Computed values

Formula	Symmetry	System	Theory	Remark	Result
orthorhombic ZrSi (zirconium monosilicide)	Cmcm	Si_i center	r²SCAN	this method missed its lab check on diffusion in compounds; a lower path may exist	activation energy for migration along [010] 2.68 eV; total diffusion barrier along the b axis including defect formation, at stoichiometry and 300 °C 7.36 eV
hexagonal VN (vanadium mononitride)	P-6m2	vacancy-mediated migration of ruthenium, substitutional on the N site, paired with V_N	PBEsol on r2SCAN geometries	not checked against measurements; an upper bound; a lower path may be missing; activation energies built on it missed their lab check	in-plane migration barrier, (001) plane 3.64 eV
osbornite (titanium mononitride)	-	O_i migration, path: the lowest for long-range travel	PBEsol	not checked against measurements	migration barrier 1.14 eV; ΔV_m (> 0 if the migration barrier rises under compression) 0.6 Å³; dE_m/dε for in-plane biaxial strain, (001) plane (ε > 0 in tension) -18 meV/%; dE_m/dε (uniaxial stress ∥ [100], tensile ε > 0) -8 meV/%
bixbyite In2O3	Ia-3	F migration by the interstitial mechanism, path: the lowest for long-range travel, charge -1	HSE06	not checked against measurements	migration barrier 1.78 eV; ΔV_m (> 0 if the migration barrier rises under compression) 1.3 Å³; strain derivative of the migration barrier for biaxial strain in the (001) plane (tensile positive), minimum over orientations -52 meV/%; dE_m/dε for in-plane biaxial strain, (001) plane (ε > 0 in tension, max. over orientations) 52 meV/%; (∂E_m/∂ε)_min over orientations, uniaxial stress along [110], tension positive -53 meV/%; highest change in migration barrier per unit tensile strain over all orientations, uniaxial stress along [110] 28 meV/%
α-aluminium oxide	R-3c	migration of the Hf_Al–V_Al pair, path: the lowest for long-range travel within one plane, charge -2	r²SCAN	not checked against measurements	migration barrier 2.54 eV; ΔV_m (> 0 if the migration barrier rises under compression) 4.6 Å³; dE_m/dε for in-plane biaxial strain, (001) plane (ε > 0 in tension) -228 meV/%; (∂E_m/∂ε)_min over orientations, uniaxial stress along [100], tension positive -172 meV/%; highest change in migration barrier per unit tensile strain over all orientations, uniaxial stress along [100] 9 meV/%
diffusion of the Al vacancy along the Σ5 (210)[001] symmetric tilt grain boundary in L12 Al3Sc	-	-	PBEsol	not checked against measurements	migration energy barrier in the [001] direction 0.52 eV; migration energy barrier in the [1-20] direction 0.40 eV; excess migration barrier over bulk for the easiest direction -0.59 eV; migration barrier in the easiest direction minus the bulk's, plus the segregation energy -1.48 eV
WSi2	I4/mmm	Mo migration by the vacancy mechanism, on W's site, paired with a vacancy of W	RPBE on r2SCAN geometries	not checked against measurements; a structure wasn't relaxed in its final electronic state; an upper bound; activation energies built on it missed their lab check	in-plane migration barrier, (001) plane 6.60 eV; E_m (3D), upper bound 9.24 eV; highest saddle-point energy for solute jumps, relative to the most stable solute–vacancy pair 6.48 eV
Si2N2O	Cmc21	H migration by the interstitial mechanism, path: the lowest for long-range travel along one line, charge -1	PBEsol	not checked against measurements	migration barrier 0.74 eV
hexagonal TaN (tantalum mononitride)	P-6m2	Al_i migration	optB86b-vdW on r2SCAN geometries	not checked against measurements	in-plane migration barrier, (001) plane 2.61 eV; E_m (3D), upper bound 4.14 eV; formation energy of the highest transition state for Al migration, referenced to bulk Al 11.90 eV
orthorhombic CaSi (calcium monosilicide)	Cmcm	paired Ca and Si vacancies	RPBE	the same calculation in r2SCAN missed its lab check on diffusion in compounds; a lower path may exist; uses lower magnetic states in which it wasn't relaxed	energy barrier for migration in the a direction, E_m 2.15 eV; Q_a (E_f + E_m), stoichiometric crystal at 300 °C 4.03 eV; activation energy for migration along [010] 2.31 eV; total diffusion barrier along the b axis including defect formation, at stoichiometry and 300 °C 4.19 eV
CuAu-type In0.5Ga0.5As	-	Mn_i migration, an ordered alloy, path: the lowest for long-range travel within one plane, charge +2	r²SCAN	not checked against measurements	migration barrier 0.73 eV; ΔV_m (> 0 if the migration barrier rises under compression) 3.1 Å³; dE_m/dε for in-plane biaxial strain, (001) plane (ε > 0 in tension) -15 meV/%; minimum strain derivative of the migration barrier over orientations, for tensile strain under uniaxial stress along [100] of the tetragonal cell -12 meV/%; highest slope of migration energy versus tensile strain among orientations, uniaxial stress along [100] (tetragonal axes) -2 meV/%
CoSi2	Fm-3m	Ta migration by the interstitial mechanism	optB86b-vdW on r2SCAN geometries	not checked against measurements	E_m (3D) 2.86 eV; formation energy of the highest transition state for Ta migration, referenced to bulk Ta 3.22 eV
the Cu vacancy on Al/Cu-terminated C2/m CuAl(100)	-	ideal cut, lowest-energy termination, cell with β = 125°	RPBE	the same calculation in r2SCAN missed its lab check on pure metals' adatoms; a lower path may exist; this ideal face wouldn't be stable in equilibrium	migration barrier perpendicular to [0-10] 1.42 eV
cubic TiC (titanium monocarbide)	Fm-3m	vacancy-mediated migration of ruthenium, substitutional on the Ti site, paired with V_Ti	RPBE on r2SCAN geometries	not checked against measurements; an upper bound; a lower path may be missing; activation energies built on it missed their lab check	E_m (3D) 5.08 eV; highest saddle-point energy for solute jumps, relative to the most stable solute–vacancy pair 5.01 eV
the Ru vacancy on Al-terminated CsCl-type RuAl(111)	-	ideal cut, lowest-energy termination	RPBE	the same calculation in r2SCAN missed its lab check on pure metals' adatoms; this ideal face wouldn't be stable in equilibrium; uses lower magnetic states in which it wasn't relaxed	migration barrier 1.91 eV
tetragonal W2N (ditungsten nitride)	I41/amd	vacancy-mediated migration of titanium, substitutional on the W site, paired with V_W	RPBE on r2SCAN geometries	not checked against measurements; may be off by 1 eV or more, as the host rearranges round the W vacancy; the host's order may not be its lowest; activation energies built on it missed their lab check	E_m (3D) 6.55 eV; highest saddle-point energy for solute jumps, relative to the most stable solute–vacancy pair 6.51 eV